Calculated properties

Formula & Space group & Functional & Result \\
\hline
Na2PaNpO6 & P21/c & DFT (r2SCAN) & hull distance 49 meV per atom; cohesion energy 6.11 eV atom⁻¹; D$_{calc}$ 7.13 g/cm³; SOC-corrected formation energy -3.138 eV atom⁻¹ \\
Au$_6$AlSn & #12 & DFT (r2SCAN) & lightness in the CIE L*a*b* color space 86; CIELAB a* 1; color parameter b* 3; C* 4 \\
MnCo2Ni8 & C2/m & DFT (r2SCAN) & shortest Ni–Ni bond length 2.44 Å; minimum cobalt–nickel bond distance d$_{min}$ 2.45 Å; minimum manganese–nickel bond distance d$_{min}$ 2.49 Å \\
Ru$_2$ZrAl & #225 & DFT (r2SCAN) & minimum ruthenium–aluminum bond distance d$_{min}$ 2.71 Å; minimum ruthenium–zirconium bond distance d$_{min}$ 2.71 Å \\
Rb$_5$GdO$_4$ & #59 & r2SCAN+rVV10 & mean atomic volume 24.8 A^3/atom \\
Fe$_2$NiPt$_3$ & #123 & DFT (r2SCAN) & reflectance at a wavelength of 450 nm 65 %; reflectance at a wavelength of 550 nm 62 %; reflectance at a wavelength of 633 nm 62 %; reflectance at a wavelength of 650 nm 62 % \\
VRhZn & #129 & DFT (r2SCAN) & mean imaginary part of the interband dielectric function from 800 to 2500 nm 45 \\
Hf$_4$Ru$_3$Ir & #139 & DFT (r2SCAN) & total magnetic moment per atom 0.04 μ_B/atom \\
Rh$_2$GaSn & #123 & DFT (r2SCAN) & absorption cross section per particle volume (C$_{abs}$/V) for a small sphere immersed in water, 400 to 700 nm 16 μm²/μm³; absorption cross section per particle volume (C$_{abs}$/V) for a small sphere immersed in water, 700 to 1350 nm 6.1 μm²/μm³ \\
Rb2CuBr2Cl2 & Cmce & r2SCAN+U+rVV10 & avg. spin mag. moment per Cu (own + induced) 1 μB \\
HgC$_3$NH$_4$Br$_2$ & #2 & r2SCAN+rVV10 & occupation n_2p per C atom 2.9; occupied C 2p band center relative to the valence band maximum -5.05 eV; occupation n_4p per Br atom 5.5; occupied Br 4p band center relative to the valence band maximum -1.54 eV \\
CdCrSnS4 & Imma & DFT (r2SCAN) & mean Cd Bader volume 21.1 Å3; mean Cr Bader volume 10.1 Å3; mean Sn Bader volume 17.1 Å3; mean S Bader volume 25.7 Å3 \\
Sr3MoO6 & C2/m & DFT (r2SCAN) & electron DOS effective mass 1.3 m₀; effective density of states in the conduction band at 300 K 3.9e+19 per cm³; E$_{CB2}$ − E$_{CB1}$ 0.55 eV; hole effective mass 2.9 m₀; density of states effective mass of holes 2.9 m₀; valence-band effective DOS at 300 K 1.2e+20 per cm³ \\
MgPtAg & #12 & DFT (r2SCAN) & ρλ product along the least favorable axis 12.5 ×10⁻¹⁶ Ω m² \\
CaAsP$_2$ & #2 & DFT (r2SCAN) & reflectance at a wavelength of 450 nm 39 %; reflectance at a wavelength of 550 nm 37 %; reflectance at a wavelength of 633 nm 37 %; reflectance at a wavelength of 650 nm 37 % \\
Cs$_3$K$_2$TcO$_6$ & #12 & DFT (r2SCAN) & enthalpy of formation -1.62 eV atom⁻¹ \\
Fr$_2$TlVF$_6$ & #166 & r2SCAN+SOC & orbital contribution to the V magnetic moment with spins oriented along the c axis -0.030 μB; V orbital moment for magnetization along the a axis -0.039 μB \\
CaRh$_6$Zn$_5$ & #71 & DFT (r2SCAN) & ε″ (interband, 3 eV) 12; ε″ (interband, 5 eV) 6.5 \\
RhPt12Zn3 & P4/mmm & DFT (r2SCAN) & elastic tensor component C$_{11}$ 320 GPa; elastic tensor component C$_{12}$ 206 GPa; elastic tensor component C$_{13}$ 204 GPa; elastic tensor component C$_{33}$ 322 GPa; elastic tensor component C$_{44}$ 102 GPa; elastic tensor component C$_{66}$ 104 GPa \\
Li3Mg2USe6 & C2/m & hybrid DFT (HSE06) & calculated minimum direct band gap 2.15 eV \\
Na5Li3Ti2S8 & C2/c & DFT (r2SCAN) & mean Na Bader volume 9.6 Å3; mean Li Bader volume 3.7 Å3; mean Ti Bader volume 10.1 Å3; mean S Bader volume 36.7 Å3 \\
CeIr$_2$Si$_2$ & #129 & DFT (r2SCAN) & plasma frequency 3.08 eV; root-mean-square Fermi velocity 3.23 ×10⁵ m/s; product of resistivity and mean free path 19.1 ×10⁻¹⁶ Ω m²; smallest principal plasma frequency 1.02 eV; largest principal value of ω$_p$ 3.70 eV; ρλ along the most favorable axis 13.3 ×10⁻¹⁶ Ω m² \\
CsFe$_2$Cl$_6$ & #5 & r2SCAN+U+rVV10 & effective mass of electrons along the crystallographic c axis 4.2 m₀ \\
C4H2CuN2O2 & C2/c & r2SCAN+rVV10 & conduction-band mass along the layers 13 m₀; electron DOS effective mass 20 m₀; effective density of states in the conduction band at 300 K 2.2e+21 per cm³; energy offset of the next same-spin conduction band 0.00 eV; hole effective mass 15 m₀; hole eff. mass (in-plane) 10 m₀ \\